DFT results

1. BBr3 adsorbed on hydroxylated α-Al2O3(0001), with 15.3 bridging OH per nm², coverage 0.73 per nm², intact: r2SCAN+rVV10 (remark: a bond of the surface opens) shortest B-O bond length between adsorbate and surface 1.45 angstrom, shortest hydrogen bond donated by surface O-H groups, H···Br distance 2.22 angstrom, largest change in B-Br bond length on adsorption 0.170 angstrom
2. zincblende Ge0.5Si0.5, point defect Ga_Si, ordered model, charge -1, no free-carrier scattering, 1e20 defects/cm³: HSE06 (partly with r2SCAN force constants) + T-matrix and Boltzmann transport (remark: the same calculation in r2SCAN missed its lab check on dopants that give free carriers; the real, disordered material conducts heat much less well) ⟨τph-def⁻¹⟩ at 0.5 THz (IFC perturbation only) 0.0016 ns⁻¹, ⟨τph-def⁻¹⟩ at 1 THz (IFC perturbation only) 0.025 ns⁻¹, ⟨τph-def⁻¹⟩ at 1.5 THz (IFC perturbation only) 0.15 ns⁻¹, ⟨τph-def⁻¹⟩ at 2 THz (IFC perturbation only) 0.72 ns⁻¹, ⟨τph-def⁻¹⟩ at 3 THz (IFC perturbation only) 22 ns⁻¹, ⟨τph-def⁻¹⟩ at 4 THz (IFC perturbation only) 15 ns⁻¹
3. Pd2Si in P-62m, interstitial H, under 1 bar of H2, if no compound forms: r2SCAN+rVV10 on rescaled r2SCAN geometries (remark: not checked against measurements) log₁₀ ceq (dissolved H atoms per host atom, T = 100 °C) -12.0, log₁₀ ceq (dissolved H atoms per host atom, T = 400 °C) -7.9, log₁₀ ceq (dissolved H atoms per host atom, T = 800 °C) -5.9
4. coherently strained Ti on Mo(100), 2 monolayers: r2SCAN+rVV10 (remark: the slab's magnetism may be an artefact) work function 3.27 eV, nearest-neighbor distance from the first layer to substrate Mo 2.74 angstrom, QTAIM (Bader) charge per atom of the first layer 0.73 e, layer-resolved Hirshfeld spin moment per atom of the top layer, absolute value 0.06 Bohr magnetons, Ed − EF of the surface layer 1.16 eV